Simulation summary

formula & symmetry & system & theory & real part of the film's complex refractive index at 190 nm & 190 nm k value of the film \\
\hline
GeSi6Se12S2 & I-4, no. 82 & gap: HSE06, wavelength: 190, period: 100, width: 30, height: 150 & r2SCAN with the gap of HSE06, with independent particles & 2.26 & 1.21 \\